Calculated properties

Crystal; Symmetry; System; Theory; Remark; Result
Se; Pm-3m; -; DFT (LDA); -; electronic DOS in a window of about ±0.4 eV centered on the Fermi energy 0.498 states/eV per atom
FeSi-type PdAl; -; vanadium substitutional on palladium, 12.5% V; hybrid DFT (HSE06); -; "electronic DOS in a window of about ±0.4 eV centered on the Fermi energy 0.218 states/eV per atom; near-EF spin polarization 15.52 %; M_tot per cell 3.783 μB; largest atomic spin magnetic moment 2.731 μB"
Mn7CdO12; Im-3; neutral vacancy on the oxygen sublattice, 40-atom cell; DFT-PBEsol; -; "electronic DOS in a window of about ±0.4 eV centered on the Fermi energy 0.382 states/eV per atom; near-EF spin polarization -3.39 %; M_tot per cell 53.47 μB; largest atomic spin magnetic moment 3.613 μB"
NiAgAl3; I4mm; Ge substituting for Al (next to 4 Ag and 8 Al), 1 in 15; SG4; -; electronic DOS in a window of about ±0.4 eV centered on the Fermi energy 0.409 states/eV per atom
Ba5InGa2; I4/mcm; -; DFT-PBEsol; doubtful: it relaxed to a cell whose proportions differ from the given one's by over 8%; electronic DOS in a window of about ±0.4 eV centered on the Fermi energy 1.194 states/eV per atom
Cu4Al; P213; lead substitutional on aluminum, 25% Pb; hybrid DFT (HSE06); -; electronic DOS in a window of about ±0.4 eV centered on the Fermi energy 0.174 states/eV per atom
Au3Al2; R-3m; -; optB88-vdW; -; electronic DOS in a window of about ±0.4 eV centered on the Fermi energy 0.319 states/eV per atom
Hf4ZnGeC2; P-6m2; tantalum substitutional on hafnium (site 2 of 2), 1 in 16; r2SCAN+D3(BJ); -; electronic DOS in a window of about ±0.4 eV centered on the Fermi energy 0.356 states/eV per atom
SrCuAl2; R-3m; europium substitutional on strontium, 1 in 8; hybrid DFT (HSE06); -; "electronic DOS in a window of about ±0.4 eV centered on the Fermi energy 0.430 states/eV per atom; near-EF spin polarization -7.93 %; M_tot per cell 9.393 μB; largest atomic spin magnetic moment 7.100 μB"
FeSi2; P4/mmm; -; DFT (LDA); -; electronic DOS in a window of about ±0.4 eV centered on the Fermi energy 0.422 states/eV per atom
CaYAgCu; F-43m; neutral Ca vacancy, 32-atom cell; hybrid DFT (HSE06); -; electronic DOS in a window of about ±0.4 eV centered on the Fermi energy 0.638 states/eV per atom
IrCoCu2Al6; P3m1; nickel substitutional on copper (next to 8 Al and 3 Co), 25% Ni; hybrid DFT (HSE06); -; electronic DOS in a window of about ±0.4 eV centered on the Fermi energy 0.246 states/eV per atom
Mo2GaC MAX phase; P63/mmc; B substituting for C, 1 in 8; DFT (r2SCAN); -; electronic DOS in a window of about ±0.4 eV centered on the Fermi energy 0.540 states/eV per atom
Ag2ZnSi2; C2/m; -; DFT (r2SCAN); -; electronic DOS in a window of about ±0.4 eV centered on the Fermi energy 0.302 states/eV per atom
TiMoS2Se2; P3m1; neutral vacancy on the titanium sublattice, 24-atom cell; r2SCAN+D3(BJ); doubtful: the cell, or its vacuum, may be too small for this result; electronic DOS in a window of about ±0.4 eV centered on the Fermi energy 0.065 states/eV per atom
Sr2CuO2ClI; I4mm; -; DFT (r2SCAN); -; electronic DOS in a window of about ±0.4 eV centered on the Fermi energy 0.131 states/eV per atom
RhPtAg; P4/nmm; -; DFT (r2SCAN); -; electronic DOS in a window of about ±0.4 eV centered on the Fermi energy 0.899 states/eV per atom
Pd8Cu3; C2/m; cobalt substitutional on copper (next to 1 Cu and 11 Pd), 1 in 9; hybrid DFT (HSE06); -; "electronic DOS in a window of about ±0.4 eV centered on the Fermi energy 0.479 states/eV per atom; near-EF spin polarization -46.20 %; M_tot per cell 8.799 μB; largest atomic spin magnetic moment 2.570 μB"
CaNi4O8; R-3m; tellurium substitutional on nickel (site 1 of 2), 1 in 8; DFT-PBEsol; -; "electronic DOS in a window of about ±0.4 eV centered on the Fermi energy 0.422 states/eV per atom; near-EF spin polarization 36.02 %; M_tot per cell 5.764 μB; largest atomic spin magnetic moment 1.514 μB"
V4GeSiN2; P-6m2; gallium substitutional on germanium, 1 in 4; DFT (LDA); -; electronic DOS in a window of about ±0.4 eV centered on the Fermi energy 0.767 states/eV per atom
LaAlPbGe; P3m1; -; hybrid DFT (HSE06); -; "electronic DOS in a window of about ±0.4 eV centered on the Fermi energy 0.384 states/eV per atom; highest Gamma-point phonon wavenumber of the calculated cell 290.4 cm⁻¹; mixing energy relative to LaAlGe2 and LaAlPb2 in the P-3m1 structure 61.70 meV atom⁻¹"
Sn2S3Te; Pm; Ge substituting for Sn (site 2 of 4), 1 in 8; optB88-vdW; -; electronic DOS in a window of about ±0.4 eV centered on the Fermi energy 0.204 states/eV per atom
Y2VIr2Rh; C2/m; -; DFT-PBEsol; -; "electronic DOS in a window of about ±0.4 eV centered on the Fermi energy 0.612 states/eV per atom; mixing energy relative to Y2VIr3 and Y2VRh3 in the R-3m structure -4.461 meV atom⁻¹"
ordered Sr0.5Ca1.5Zn; P4mm; aluminum substitutional on zinc (next to 4 Ca and 4 Sr), 1 in 8; hybrid DFT (HSE06); -; electronic DOS in a window of about ±0.4 eV centered on the Fermi energy 0.675 states/eV per atom